First-principles data

Task: estimate the r2SCAN+rVV10 on rev-vdW-DF2 geometries result for an ordered monolayer of the phosphonic acid C4H11O3P (R-PO(OH)2 → RPO3H* + H*, R = butyl, H* on a surface anion) on bare (0001)-oriented α-Al2O3 substrate (remark: this kind of calculation missed its lab check; at one density or more, protons moved, so the layer isn't quite the equation's product; at one density or more, includes a rearrangement of the surface).
Answer: most stable coverage by energy per molecule (among 2.56, 3.41 and 5.11) 2.56 molecules/nm²

Q: What does r2SCAN + T-matrix and Boltzmann transport give for magnesium at the beryllium position (Mg_Be) in bromellite (BeO) (direction-averaged, at a neutral defect density of 1e20 cm^-3) (remark: this method missed its lab check)?
A: The lattice thermal conductivity κ_L at 200 K is 288 W/(m·K), the lattice thermal conductivity κ_L at 400 K is 156 W/(m·K) and the lattice thermal conductivity κ_L at 600 K is 105 W/(m·K).

Q: What does r2SCAN + transition-state theory with r2SCAN vibrations give for Ni2 Si1 (space group Pnma) (0.2 atomic percent excess nickel) (remark: this method missed its lab check on diffusion in compounds; a lower path may exist)?
A: The E_a of Ni net-transport diffusivity (not tracer) at 300 °C, ∥ c is 2.29 eV, the log10 D_Ni (cm²/s) at 100 °C, ∥ c, net transport, not tracer is -32.0, the log10 D_Ni (cm²/s) at 300 °C, ∥ c, net transport, not tracer is -21.2, the log10 D_Ni (cm²/s) at 400 °C, ∥ c, net transport, not tracer is -18.2, the frequency factor D_0 for net transport of nickel along c, as distinct from tracer diffusion is 0.08 cm²/s and the activation volume for net-transport (non-tracer) diffusion of Ni along the c axis is 0.85 atomic volumes.

Task: estimate the CCSD(T)//PBE0-D3(BJ) result for the gas-phase reaction FeCpEt(CO)2 → FeCp(CO)2 + Et (remark: a large T1 diagnostic).
Answer: enthalpy of bond dissociation at 298 K 201.6 kJ/mol

Task: estimate the r2SCAN with HSE06 band edges result for P on Ga's site in beta-Ga2O3 (space group C2/m) (on the 4i site with 4 O neighbours at a mean 1.85 Å, in the growth that favours it most, with chemical potentials relative to the elements of -0.64 eV for P and -0.41 eV for Ga) (remark: not checked against measurements).
Answer: defect formation energy at the valence band maximum (q = +2) -5.71 eV and ΔH_f (E_F = E_VBM + E_g/2) -1.51 eV

Task: estimate the r2SCAN on HSE06 geometries result for phosphorus at the silicon position (P_Si) in β-Si3N4 (charge -2, spin 1/2, about C1 symmetry, nucleus: Si with 4 N at 1.73 to 1.74 Å, 5.55 Å from the atom with the most spin) (remark: this charge is never the stable one).
Answer: N↑ − N↓ in the atom's Voronoi cell 0.001 electrons

Q: What does ωB97M-V//r2SCAN+rVV10 give for the reaction Al(hfac)2* + F* + Hhfac(g) → Al(hfac)3* + HF(g) at a top Al atom (originally bonded to 5 F) on alpha-AlF3(11-20) (surface unit cell of 1.39 nm²) (remark: not checked against measurements; a state may be metastable)?
A: The reaction energy of the ligand uptake step is 0.97 eV.

Task: estimate the r2SCAN+rVV10 result for the band of the Si-H stretch of SiH bonded to three Si (2 modes per cell) at the reacting site before the step Si2H5* → SiH* + SiH4(g) (at two bonded surface atoms (Si-Si2H5 and Si-H)) on Si(110) covered with hydrogen except at the reacting site (1.3 nm² supercell).
Answer: d_avg of the bonds involved in the stretching mode 1.493 Å and longitudinal Cartesian force constant between the bonded atoms 15.9 eV/Å²

Task: estimate the ωB97M(2) with measured sublimation enthalpies result for the reaction 1/2 [RhCl3]2(g) + 3 SiH2Cl2(g) → Rh(s) + 3 SiHCl3(g) + 3/2 H2(g) (remark: the same calculation in ωB97M-V missed its lab check).
Answer: Δ_rH(298 K) -4.74 eV

Task: estimate the r2SCAN meta-GGA result for CrGa4 (space group Im-3m) (r2SCAN structure).
Answer: ρλ at constant λ 109 ×10⁻¹⁶ Ω m²

Task: estimate the GGA-PBEsol result for a single Cu adatom on the W(110) surface (unreacted with the surface) (remark: the same calculation in r2SCAN+rVV10 missed its lab check).
Answer: −E_ads, relative to the free atom (positive for stable adsorption) 3.88 eV

Task: estimate the HSE06-D3//r2SCAN+rVV10 result for SiH2(NEt2)2 adsorbed on bare monoclinic HfO2(-111) (molecular adsorbate, areal density 0.57 nm⁻²) (remark: not checked against measurements).
Answer: adsorption energy E_ads (negative = exothermic) -2.38 eV

Task: estimate the optB88-vdW//rev-vdW-DF2 result for the reaction Ru(CH2CHCHCH2)(PhEt)* → Ru(PhEt)* + CH2CHCHCH2* on Ru(0001) precovered with 7.5 NH per nm² (1.59 nm² cell, PhEt: ethylbenzene) (remark: the same calculation in rev-vdW-DF2 missed its lab check on clean surfaces' barriers; a lower path may have been missed; only an estimate, as no saddle converged).
Answer: forward activation barrier from the adsorbed reactant 1.34 eV and transition-state energy relative to the gas-phase reactant 0.31 eV

Task: estimate the r2SCAN meta-GGA result for a Zn atom (bonded to 4 O; 2.57 Å from the defect) at interstitial H (charge -1; as a hydroxyl; nearest metals Zn at 2.5 Å, Zn at 2.6 Å, Zn at 2.7 Å, Zn at 3.0 Å and Zn at 3.0 Å) in amorphous ternary oxide containing gallium and zinc in a mole ratio of 1 to 5 (remark: not checked against measurements; a learned potential made the glass; it may ionize in a larger cell; metals trap two of the electrons, and in HSE06 such forms are almost never as stable as charge +1; without the cell's charged background, about 0.2 eV higher per unit of positive charge; with the core hole its sign may differ).
Answer: initial-state Zn 1s core-level shift (CLS) from the mean Zn binding energy in the defect-free film 0.02 eV and Zn 1s binding energy shift in the initial-state approximation, relative to the same atom without the defect 0.22 eV

Q: What does optB88-vdW//r2SCAN+rVV10 give for the reaction [C4H9S]* + Ru(tmm)(CO)3 → [C4H9S]Ru(tmm)(CO)2* + CO (Ru(tmm)(CO)3 = tricarbonyl(trimethylenemethane)ruthenium) at a full inhibitor layer of butanethiol (bound by BuSH → C4H9S* + ½ H2; 5.6 per nm²), less one molecule per cell, on TiN (100), bare (1.78 nm² surface unit cell) (remark: not checked against measurements; from a constrained structure, not a true saddle; the reference layer relaxed to a lower form)?
A: The transition-state level, with the zero of energy at the separated reactants is 2.69 eV and the activation barrier from the adsorbed state is 3.29 eV.

Q: What does PBEsol + Boltzmann transport with a constant mean free path give for Ca3 Pd2 (space group R-3) (DFT-r2SCAN optimised crystal structure) (remark: not checked against measurements)?
A: The transverse orbital magnetoresistance Δρ/ρ at Bλ = 100 T nm (averaged over three axes) is 3.7 %, the transverse orbital magnetoresistance Δρ/ρ at Bλ = 1000 T nm (averaged over three axes) is 93 %, the orbital Δρ/ρ (B ∥ I, three-axis average, Bℓ = 100 T nm) is 2.2 % and the orbital Δρ/ρ (B ∥ I, three-axis average, Bℓ = 1000 T nm) is 44 %.

Q: What does HISS give for an interstitial H atom close to the interface between SiO2 and 4H-SiC(1-100) (2.0 Å into the 4H-SiC from interface 1, bonded to 1 C + 1 Si at charge +1, bonded to 1 C at charge -1) (remark: one site in one model; a metastable level in HSE06; the same calculation in HSE06 missed its lab check)?
A: The ε(+1/0) − E_VBM, 4H-SiC is 2.24 eV and the ε(0/-1) − E_VBM, 4H-SiC is 1.91 eV.

Q: What does scalar-relativistic LDA give for an isolated neutral Ca–Ag atom pair (most stable electronic state found, E = 0 for the dissociated atoms) (remark: not checked against measurements)?
A: The pair interaction energy at an interatomic distance of 2 Å is 0.185 eV, the pair interaction energy at an interatomic distance of 2.2 Å is -1.051 eV and the pair interaction energy at an interatomic distance of 2.4 Å is -1.606 eV.

Q: What does PBE0-D3(BJ)//ωB97X-D3(BJ) give for the ionizing collision of an electron with a free SiCl2(NH2) molecule producing SiCl(NH2) + Cl⁺ + 2e (remark: not checked against measurements)?
A: The thermodynamic threshold (T = 0 K) is 15.84 eV.

Task: estimate the transition-state theory on r2SCAN+rVV10 (no better than guessing on published processes) result for the initial uptake of MoCl5 after the inhibitor 1-hexyne (100 Pa; a layer with a one-molecule gap in each cell wherever it stays) on bare molybdenum(110) versus amorphous SiO2, OH coverage 4.1 nm⁻² (precursor supplied at 10 Pa) (remark: this method missed its lab check on sticking probabilities; first steps on ideal surfaces, not a film's selectivity; one patch of a glass that a learned potential made; the limits are for a further step that takes 1 s or no time; the slab has a lower form; this approach missed its lab check on selectivity; uptake on Mo(110) is rough; uptake on SiO2 may be too low).
Answer: minimum log10 ratio of the uptake rate on Mo(110) to that on SiO2 at 400 °C -1.1, minimum log10 ratio of the uptake rate on Mo(110) to that on SiO2 at 550 °C -3.4, upper limit of log10 of the uptake rate on Mo(110) over that on SiO2 at 400 °C 1.5 and upper limit of log10 of the uptake rate on Mo(110) over that on SiO2 at 550 °C 1.3

Task: estimate the PBEsol with a finer k-mesh on r2SCAN+rVV10 geometries result for a shorted capacitor of tetragonal (P4mm) PbTiO3 (001) between Pt(001) electrodes (17 cation planes thick, ending in TiO2, fcc Pt strained to fit the film, abrupt single-domain model, with Zr in place of all the outermost cations at its top interface, polarized toward the top interface) (remark: the same calculation in HSE06 missed its lab check; a band edge is near the Fermi level in r2SCAN+rVV10, so carriers may spill into the film).
Answer: electron barrier Φ_e at the interface with negative bound polarization charge 0.86 eV, electron Schottky barrier height with polarization pointing toward the interface 1.50 eV, hole barrier height for polarization directed away from the interface 0.86 eV and hole SBH at the interface on the head side of the polarization vector 0.22 eV

Q: What does r2SCAN+rVV10 give for Ca/Zr co-substituted wurtzite GaN with cation-site fractions of 4.17% Ca and 4.17% Zr (unstressed, disorder represented by a single Ga44Ca2Zr2N48 quasirandom cell)?
A: The volume/cation is 23.37 Å³, the c/a lattice parameter ratio is 1.616 and the u_avg (wurtzite internal parameter) is 0.3787.

Task: estimate the r2SCAN+rVV10 result for cubic zinc-blende Al0.67Sc0.33N with Ti substituted on 6.25% of the cation sites and 2.08% of the cation sites left vacant for charge compensation (unstressed, disorder represented by a single Al28Sc16Ti3N48 quasirandom cell).
Answer: volume/cation 23.59 Å³

Task: estimate the DFT-LDA result for vacancy-compensated Pb-doped ZrO2 in the antipolar Pbca structure, 3.12% Pb on cation sites, 1.56% V_O on O sites (unstressed, disorder represented by a single Zr31PbO63 quasirandom cell) (remark: not checked against measurements).
Answer: E − E_Pca2_1 -10.4 meV per formula unit

Task: estimate the r2SCAN+rVV10 result for the reaction Si-O + H2O → Si-OH + H-O of one molecule with one Si-O bond in Si22C22O33H66 model of organosilicate glass (SiCOH) with a methyl-to-silicon ratio of 1 (state: product, site: one bond picked for low E_TS, r = 1.62 Å, attacked Si coordination: 3 O + 1 C, leaving O coordination: 2 Si at 152° to the bond) (remark: the glass is a bond-switching model).
Answer: Si–O distance (attacked atom to leaving atom) 3.33 Å, internuclear distance r between the attacked silicon and the oxygen of the attacking molecule 1.65 Å, separation of the migrating hydrogen from the molecule-derived oxygen 1.67 Å and O(leaving)–H(transferred) distance 0.98 Å

Q: What does GGA-PBEsol give for La1 Mg2 Ni1 (space group Cmcm) (r2SCAN-optimized geometry with lattice parameters a < c < b)?
A: The ρ₀λ product along a (constant mean free path approximation) is 12.8 ×10⁻¹⁶ Ω m², the b-axis ρ₀λ figure of merit in the constant-mean-free-path approximation is 33.3 ×10⁻¹⁶ Ω m², the ρλ along the c axis at constant λ is 19.9 ×10⁻¹⁶ Ω m² and the product of bulk resistivity and electron mean free path ρ_0λ (constant λ, conductivity averaged over directions) is 18.9 ×10⁻¹⁶ Ω m².

Task: estimate the HSE06 hybrid DFT result for the polar Pca2₁ phase of Hf0.5Zr0.5O2 with 6.25 cat.% Eu and compensating vacancies on 1.56% of O sites (unstressed, disorder represented by a single Hf15Zr15Eu2O63 quasirandom cell) (remark: not checked against measurements).
Answer: B_VRH 204 GPa and modulus of rigidity (Hill average) 103 GPa

Q: What does RPBE-D3//r2SCAN+rVV10 give for Hf(NMe2)4 adsorbed on Ge(100)-(2×1), with one OH and one H on each dimer, and every OH on the same side of the row (coverage 0.78 per nm², reacted: HfC8H26N4O (with H2O from the surface, on Ge and O)) (remark: not checked against measurements; other products may be lower)?
A: The ΔE_ads, reactive, from the gas phase (exothermic < 0) is -2.25 eV.

Task: estimate the r2SCAN+rVV10 result for a single Mo adatom on Co(0001) with Au in a quarter of its top layer (remark: this method missed its lab check on metal adatoms; functionals disagree on its spin; the added element's arrangement is assumed).
Answer: adatom binding energy relative to the free atom (negative = bound) -3.717 eV

Q: What does B2GP-PLYP-D3(BJ)//ωB97X-D3(BJ) give for the gas-phase dissociative ionization e⁻ + SiF3(OCH2CF3) → SiF3 + OCH2CF3⁺ (rearranged) + 2 e⁻ (remark: not checked against measurements)?
A: The thermodynamic threshold (T = 0 K) is 13.17 eV.

Task: estimate the HSE06 hybrid DFT result for an adatom of Au on free-standing monolayer 2H-WS2 (remark: a charge is only barely stable; such values missed their lab check).
Answer: ε(-/0) − E_v 2.29 eV, E_c − ε(-/0) 0.07 eV and ε(0/-1) − E_vac -3.82 eV

Q: What does LAK on r2SCAN geometries give for an In atom (bonded to 6 O; 2.21 Å from the defect) at an O vacancy (charge +2; the missing O was bonded to 4 In; nearest metals In at 2.1 Å, In at 2.2 Å, In at 2.3 Å, In at 2.3 Å and In at 3.4 Å) in amorphous In-Zn oxide (In:Zn = 5:1) (remark: such values missed their lab check, which had only other elements; a learned potential made the glass; includes a lasting rearrangement of the glass)?
A: The indium-115 quadrupolar coupling C_Q is 173 MHz.